[r2SCAN] monoclinic ZrO2 [P21/c], N on O's site next to Sc on Zr's site, charge +4, at a 3-fold site of O, C1 symmetry, atom: the defect's N, with 3 O, 1 Sc and 2 Zr as neighbours (remark: the structure may be metastable in r2SCAN): highest single-atom vibrational wavenumber with all other atoms frozen = 852 cm-1, Einstein-oscillator wavenumber ν̃_E for one atom vibrating along its second-stiffest axis in an otherwise rigid lattice = 741 cm-1, lowest principal Einstein frequency of the atom with the rest of the lattice held fixed = 624 cm-1
[r2SCAN] aluminum nitride, (Li_Al–C_N) defect complex, charge -2, C3v symmetry, atom: the defect's C, with 3 Al and 1 Li as neighbours: highest single-atom vibrational wavenumber with all other atoms frozen = 774 cm-1, Einstein-oscillator wavenumber ν̃_E for one atom vibrating along its second-stiffest axis in an otherwise rigid lattice = 771 cm-1, lowest principal Einstein frequency of the atom with the rest of the lattice held fixed = 477 cm-1
[r2SCAN] zinc-blende InP [F-43m], Cd on In's site next to Si on In's site, charge 0, Cs symmetry, atom: the defect's Si, with 4 P as neighbours (remark: further local modes may be missing): highest single-atom vibrational wavenumber with all other atoms frozen = 353 cm-1, Einstein-oscillator wavenumber ν̃_E for one atom vibrating along its second-stiffest axis in an otherwise rigid lattice = 336 cm-1, lowest principal Einstein frequency of the atom with the rest of the lattice held fixed = 333 cm-1
[r2SCAN] magnesium oxide, (H_i–Ga_Mg) defect complex, charge -2, C3v symmetry, atom: the defect's H, with 1 Ga, 3 Mg and 1 O as neighbours: highest single-atom vibrational wavenumber with all other atoms frozen = 1742 cm-1, Einstein-oscillator wavenumber ν̃_E for one atom vibrating along its second-stiffest axis in an otherwise rigid lattice = 1617 cm-1, lowest principal Einstein frequency of the atom with the rest of the lattice held fixed = 1611 cm-1
[r2SCAN] C-type yttrium oxide, (Si_Y–N_O) defect complex, charge +2, C1 symmetry, atom: the defect's N, with 1 O, 1 Si and 2 Y as neighbours: highest single-atom vibrational wavenumber with all other atoms frozen = 755 cm-1, Einstein-oscillator wavenumber ν̃_E for one atom vibrating along its second-stiffest axis in an otherwise rigid lattice = 484 cm-1, lowest principal Einstein frequency of the atom with the rest of the lattice held fixed = 305 cm-1
[r2SCAN] hafnium oxide [Pca2_1], (Ta_Hf–C_O) defect complex, charge -3, at a 4-fold site of O, C1 symmetry, atom: the defect's C, with 1 Ta, 3 Hf and 1 O as neighbours: highest single-atom vibrational wavenumber with all other atoms frozen = 826 cm-1, Einstein-oscillator wavenumber ν̃_E for one atom vibrating along its second-stiffest axis in an otherwise rigid lattice = 680 cm-1, lowest principal Einstein frequency of the atom with the rest of the lattice held fixed = 644 cm-1
[r2SCAN] 4H-silicon carbide, (Ga_Si–B_Si) defect complex, 4H polytype, charge 0, C1 symmetry, atom: the defect's B, with 3 C as neighbours: highest single-atom vibrational wavenumber with all other atoms frozen = 711 cm-1, Einstein-oscillator wavenumber ν̃_E for one atom vibrating along its second-stiffest axis in an otherwise rigid lattice = 656 cm-1, lowest principal Einstein frequency of the atom with the rest of the lattice held fixed = 419 cm-1
[r2SCAN] gallium nitride, (Ga_i–B_Ga) defect complex, charge +1, Cs symmetry, atom: the defect's B, with 1 N and 4 Ga as neighbours: highest single-atom vibrational wavenumber with all other atoms frozen = 1449 cm-1, Einstein-oscillator wavenumber ν̃_E for one atom vibrating along its second-stiffest axis in an otherwise rigid lattice = 337 cm-1, lowest principal Einstein frequency of the atom with the rest of the lattice held fixed = 326 cm-1
[HSE06 at r²SCAN's lattice] cubic diamond (carbon), (Sn_C–B_C) defect complex, charge 0, C3v symmetry, atom: the defect's B, with 3 C and 1 Sn as neighbours: highest single-atom vibrational wavenumber with all other atoms frozen = 1044 cm-1
[HSE06 at r²SCAN's lattice] low quartz (silica), (F_i–Al_Si) defect complex, charge -1, C1 symmetry, atom: the defect's Al, with 4 O as neighbours: highest single-atom vibrational wavenumber with all other atoms frozen = 619 cm-1
[PBEsol] h-boron nitride, (Va_B–N_B) defect complex, at the measured lattice, charge +2, C2v symmetry, atom: the other of the defect's two N, with 1 N and 2 B as neighbours (remark: the defect's name may not fit its relaxed structure): highest single-atom vibrational wavenumber with all other atoms frozen = 1023 cm-1
[r2SCAN] hafnon (hafnium silicate), (F_O–Al_Si) defect complex, charge 0, Cs symmetry, atom: the defect's Al, with 3 O and 1 F as neighbours: highest single-atom vibrational wavenumber with all other atoms frozen = 700 cm-1, Einstein-oscillator wavenumber ν̃_E for one atom vibrating along its second-stiffest axis in an otherwise rigid lattice = 544 cm-1, lowest principal Einstein frequency of the atom with the rest of the lattice held fixed = 454 cm-1
[r2SCAN] bixbyite indium oxide [Ia-3], Be_In defect, charge -1, C1 symmetry, atom: the defect's Be, with 3 O as neighbours: highest single-atom vibrational wavenumber with all other atoms frozen = 686 cm-1, Einstein-oscillator wavenumber ν̃_E for one atom vibrating along its second-stiffest axis in an otherwise rigid lattice = 633 cm-1, lowest principal Einstein frequency of the atom with the rest of the lattice held fixed = 470 cm-1
[r2SCAN] gallium arsenide, (S_As–Be_Ga) defect complex, charge 0, C3v symmetry, atom: the defect's S, with 1 Be and 3 Ga as neighbours: highest single-atom vibrational wavenumber with all other atoms frozen = 243 cm-1, Einstein-oscillator wavenumber ν̃_E for one atom vibrating along its second-stiffest axis in an otherwise rigid lattice = 242 cm-1, lowest principal Einstein frequency of the atom with the rest of the lattice held fixed = 224 cm-1
[r2SCAN] cubic scandium oxide, (Al_Sc–Al_Sc) defect complex, charge +1, C1 symmetry, atom: the defect's Al with the longer distance to its nearest O, with 6 O as neighbours: highest single-atom vibrational wavenumber with all other atoms frozen = 421 cm-1, Einstein-oscillator wavenumber ν̃_E for one atom vibrating along its second-stiffest axis in an otherwise rigid lattice = 361 cm-1, lowest principal Einstein frequency of the atom with the rest of the lattice held fixed = 316 cm-1
[r2SCAN] HfZrO4 [Pc], C on O's site next to Sr on Hf's site, polar orthorhombic phase, Hf and Zr in alternate (001) planes, charge 0, at a 3-fold site of O, C1 symmetry, atom: the defect's C, with 2 O and 2 Zr as neighbours (remark: the structure may be metastable in r2SCAN): highest single-atom vibrational wavenumber with all other atoms frozen = 869 cm-1, Einstein-oscillator wavenumber ν̃_E for one atom vibrating along its second-stiffest axis in an otherwise rigid lattice = 586 cm-1, lowest principal Einstein frequency of the atom with the rest of the lattice held fixed = 529 cm-1
[r2SCAN] sapphire (alumina), (Y_Al–C_Al) defect complex, charge -1, C1 symmetry, atom: the defect's C, with 3 O and 1 Al as neighbours (remark: the structure may be metastable in r2SCAN): highest single-atom vibrational wavenumber with all other atoms frozen = 903 cm-1, Einstein-oscillator wavenumber ν̃_E for one atom vibrating along its second-stiffest axis in an otherwise rigid lattice = 772 cm-1, lowest principal Einstein frequency of the atom with the rest of the lattice held fixed = 706 cm-1
[r2SCAN] hexagonal lanthanum oxide, (N_O–Al_La) defect complex, charge +2, at a 4-fold site of O, C1 symmetry, atom: the defect's N, with 1 O, 1 Al and 2 La as neighbours: highest single-atom vibrational wavenumber with all other atoms frozen = 779 cm-1, Einstein-oscillator wavenumber ν̃_E for one atom vibrating along its second-stiffest axis in an otherwise rigid lattice = 516 cm-1, lowest principal Einstein frequency of the atom with the rest of the lattice held fixed = 251 cm-1
[r2SCAN] quartz-type germanium dioxide, (H_i–F_O) defect complex, charge 0, C1 symmetry, atom: the defect's H, with 1 Ge as neighbours: highest single-atom vibrational wavenumber with all other atoms frozen = 2331 cm-1, Einstein-oscillator wavenumber ν̃_E for one atom vibrating along its second-stiffest axis in an otherwise rigid lattice = 937 cm-1, lowest principal Einstein frequency of the atom with the rest of the lattice held fixed = 648 cm-1
[r2SCAN] zinc-blende GaP [F-43m], O on P's site, charge -1, Cs symmetry, atom: the defect's O, with 3 Ga as neighbours: highest single-atom vibrational wavenumber with all other atoms frozen = 513 cm-1, Einstein-oscillator wavenumber ν̃_E for one atom vibrating along its second-stiffest axis in an otherwise rigid lattice = 359 cm-1, lowest principal Einstein frequency of the atom with the rest of the lattice held fixed = 193 cm-1
[r2SCAN] zinc oxide, (Na_Zn–F_O) defect complex, charge 0, Cs symmetry, atom: the defect's Na, with 3 O and 1 F as neighbours: highest single-atom vibrational wavenumber with all other atoms frozen = 291 cm-1, Einstein-oscillator wavenumber ν̃_E for one atom vibrating along its second-stiffest axis in an otherwise rigid lattice = 276 cm-1, lowest principal Einstein frequency of the atom with the rest of the lattice held fixed = 258 cm-1
[r2SCAN] zinc telluride, (Va_Te–Al_Zn) defect complex, charge +1, Cs symmetry, atom: the defect's Al, with 1 Zn and 3 Te as neighbours (remark: the structure may be metastable in r2SCAN): highest single-atom vibrational wavenumber with all other atoms frozen = 257 cm-1, Einstein-oscillator wavenumber ν̃_E for one atom vibrating along its second-stiffest axis in an otherwise rigid lattice = 256 cm-1, lowest principal Einstein frequency of the atom with the rest of the lattice held fixed = 220 cm-1